clean Ge(001)-(2×1), reaction H2S(g) → SH* + H* (dissociative adsorption) at neighbouring atoms of two dimers in one row (bare Ge and bare Ge), 2.56 nm² cell by r2SCAN+rVV10 (remark: not checked against measurements) -> energy of adsorption before reaction, with negative values for bound states -0.79 eV, reaction energy ΔE, separated reactants → product -1.52 eV
α-cristobalite SiO₂(101) with a single-silanol density of 4.9 nm⁻², reaction O-SiH(NMe2)2* + Me2NNH2 → O-SiH(NMe2)(NHNMe2)* + HNMe2 (co-reactant's ligand exchange; following O-H* + SiH(NMe2)3 → O-SiH(NMe2)2* + HNMe2; the grafted Si is bonded to one O of the surface), 1.63 nm² cell by RPBE//r2SCAN+rVV10 (remark: not checked against measurements) -> energy change on reactant adsorption (adsorbed minus separated) -0.33 eV, reaction energy from separated reactants to separated products 0.17 eV, overall reaction energy at the most favourable site found (isolated reactants → isolated products) -0.02 eV, relative energy of the adsorbed product state before desorption (separated reactants = 0) 0.06 eV, desorption energy of the gas-phase product 0.11 eV
a-Si₃N₄ (4.3 F nm⁻², 4.3 NH nm⁻²), etch step (*N)2(*NH)SiF + HCl(g) → (*N)(*NH)SiClF + *NH (HCl breaking the Si-N back bond (to *N)), at the Si that starts bonded to F at 1.59, N at 1.69, N at 1.80 and N at 1.84 Å, whose 1.80 Å bond breaks, 1.16 nm² cell by r2SCAN+rVV10 (remark: not checked against measurements; one patch of a glass that a learned potential made; one site of one small amorphous model; the surface is metastable, as it has a lower form) -> energy change on adsorption of the intact reactant (negative if bound) -0.40 eV, ΔE_rxn (separated reactants → product, best site found) -1.67 eV
hydrogen-passivated Si(100)-2×1 surface with one hydrogen atom on each dimer atom, etch step (*Si)2(*SiH)SiBr + Br2(g) → (*Si)2SiBr2 + *SiHBr (Br2 breaking the Si-Si dimer bond), 1.18 nm² cell by RPBE//r2SCAN+rVV10 (remark: not checked against measurements) -> energy change on adsorption of the intact reactant (negative if bound) 0.09 eV